Calculations on a pair made of a H interstitial and a F interstitial in m-zirconia (charge +1, C1 symmetry, local vibrational mode: the highest of 2, mainly a stretch of O-H) with PBEsol at r²SCAN's lattice yield a harmonic wavenumber of 3346 cm-1.
With ωB97M-V//r²SCAN+rVV10, we obtain for the reaction MoO2Cl* + H2 → MoHOCl(OH)* on amorphous WO3 with 4.1 OH per nm² (a model of tungsten's native oxide), carrying the product of O-H* + MoO2Cl2 → O-MoO2Cl* + HCl (supercell area of 1.46 nm²) (remark: not checked against measurements; one patch of a glass that a learned potential made; the precursor's own reaction is doubtful) a transition-state energy (relative to the separated reactants) of 1.87 eV and a reaction energy (from the separated reactants to the adsorbed products) of 0.45 eV.
With r2SCAN meta-GGA, we obtain for a Zn atom (neighbours O at 1.99, 2.08, 2.13 and 2.23 Å; H at 1.74 Å; nearest metal In at 3.02 Å; 1.74 Å from the defect) at an O vacancy holding one H (charge 0; as H on metal; the missing O was bonded to 1 In and 3 Zn; nearest metals Zn at 1.7 Å, In at 1.9 Å, Zn at 2.1 Å, Zn at 2.6 Å and Zn at 3.5 Å) in amorphous In-Ga-Zn oxide (In:Ga:Zn = 1:1:2) (remark: a learned potential made the glass; it may ionize in a larger cell; this form is never the stable one in HSE06) a net s spin on the atom (in its PAW sphere) of 0.015 electrons, a net p spin on the atom (in its PAW sphere) of 0.012 electrons and a net d spin on the atom (in its PAW sphere) of 0.005 electrons.
With HSE06//r²SCAN+rVV10, we obtain for the removal of one surface atom as ZnF2(g) on OH-covered am-InGaZnO$_4$ in a rearranged geometry, with 5.2 × 10¹⁴ OH/cm² replaced by F (cell area 1.16 nm²) (remark: not checked against measurements; an upper bound; one patch of a glass that a learned potential made) a removal energy (at the easiest site found, with any ligands taken from the surface) of 4.11 eV.
Calculations on an Al interstitial in ferroelectric lithium niobate (R3c) with HSE06 hybrid DFT (remark: a lower state may be missing; the guest may have taken a host atom's site; a further charge may be stable; this method missed its lab check) yield a highest stable charge of 3 e.
Calculations on the gas-phase dissociation SiH2Et2 → SiH2Et + C2H5 with ωB97M-V//ωB97X-D3(BJ) (remark: not checked against measurements) yield a bond dissociation energy at 0 K of 3.69 eV.
With optB88-vdW//rev-vdW-DF2, we obtain for SiHCl$_3$* on Co(0001) (remark: the same calculation in rev-vdW-DF2 missed its lab check on binding energies; some starts fell apart, so it may be short-lived) a harmonic free energy of adsorption at 10 Pa (200 °C) of 0.65 eV, a harmonic free energy of adsorption at 10 Pa (300 °C) of 0.89 eV and a harmonic free energy of adsorption at 10 Pa (400 °C) of 1.11 eV.
Calculations on NbP (I41md) with PBEsol + non-self-consistent spin-orbit coupling on rescaled r²SCAN geometries (remark: not checked against measurements) yield a bulk ballistic conductance per area at 300 K (along [001]) of 0.0249 ×10¹⁵ S/m².
Calculations on F⁻-induced Si–O bond scission in the SiO$_2$ model cluster Si(OSiH$_3$)$_3$-OSiH$_3$ in water (3 additional explicit water molecules, 1 M etchant, associative mechanism) with r²SCAN-D4/SMD//B3LYP-D4 (remark: this method missed its lab check) yield a Gibbs energy of the reactant complex relative to the separated reactants (25 °C) of 42.6 kJ/mol, a Gibbs energy of the intermediate relative to the separated reactants (adduct, 25 °C) of 26.2 kJ/mol, a Gibbs energy of the second transition state relative to the separated reactants (Si-O breaks, 25 °C) of 74.1 kJ/mol and a Gibbs energy of the product complex relative to the separated reactants (25 °C) of 33.8 kJ/mol.
Calculations on Gd-doped wurtzite Al$_{0.75}$Sc$_{0.25}$N with Gd on 12.5% of cation sites (stress-free, Al$_{30}$Sc$_{12}$Gd$_6$N$_{48}$ SQS supercell, one configuration) with HSE06 on r²SCAN+rVV10 geometries (remark: this method missed its lab check; 4f levels left out) yield a calculated band gap (counting any defect levels) of 4.24 eV.
Calculations on a silicon dangling bond with three oxygen back bonds near the interface between SiO$_2$ and Si(111) (model 2) (1.2 Å into a-SiO$_2$ from interface 1, E$_F$ = E$_{VBM}$(Si), H$_2$ molecule reference) with HISS (remark: one site in one model; a nearby site is lower; a lower state of another sort isn't counted; not checked against measurements) yield a formation energy from the H-passivated site (charge -1) of 3.99 eV.
Calculations on the bond-breaking step MoF$_2$* → MoF* + F* on carbon-precovered molybdenum (110), 10.7 C nm⁻² (A = 1.12 nm²) with rev-vdW-DF2 (remark: this method missed its lab check on clean surfaces' barriers; the surface itself rearranges; the layer rearranges into a higher form than its reference, and a lower one may exist; the layer has a lower arrangement that the search missed; may include a further rebuilding of the surface; the saddle is mainly another motion than the bond's breaking) yield an activation barrier from the adsorbed reactant of 0.59 eV.
With optB88-vdW//rev-vdW-DF2, we obtain for the reaction IrO(MeCp)* → Ir(MeCp)* + O* on Ir(211) (remark: the same calculation in rev-vdW-DF2 missed its lab check) an activation barrier from the adsorbed reactant of 0.34 eV.
Calculations on the reaction Si(nPr)Cl3 → SiC3H7Cl2* + Cl* (Si(nPr)Cl3 = trichloro(propyl)silane) on a-Al$_2$O$_3$ with a surface OH coverage of 7.2 per nm² (in-plane cell area 1.11 nm², pressure of the gas 10 Pa) with transition-state theory on optB88-vdW//r²SCAN+rVV10 (remark: r2SCAN+rVV10 missed its lab check on sticking probabilities; includes a surface proton's move; one patch of a glass that a learned potential made; the slab has a lower form; with estimated vibrations) yield a log10 of the rate constant of the reaction from the adsorbed state in s⁻¹ (250 °C) of 9.3.
With RPBE, we obtain for a 6-atom Ta cluster on the bare TiN(100) surface (no reaction with the surface) (remark: the same calculation in r2SCAN+rVV10 missed its lab check; a larger cell may hold a lower, longer shape) an energy of the heaped or upright form less the flat-lying form of 0.92 eV.
With r2SCAN meta-GGA, we obtain for a Zn atom (with a share of the trapped electrons; neighbours O at 1.89, 2.01 and 2.03 Å; nearest metal In at 2.64 Å; 3.81 Å from the defect) at interstitial H (charge -1; as a hydroxyl; nearest metals Ga at 2.4 Å, Ga at 2.5 Å, In at 2.6 Å, Zn at 3.0 Å and In at 3.1 Å) in amorphous In-Ga-Zn-O (In:Ga:Zn = 5:1:3) (remark: such values missed their lab check; a learned potential made the glass; it may ionize in a larger cell; metals trap two of the electrons, and in HSE06 such forms are almost never as stable as charge +1; includes a lasting rearrangement of the glass) a quadrupole coupling C_Q of ⁶⁷Zn of -22.8 MHz and a field-gradient asymmetry η of 0.51.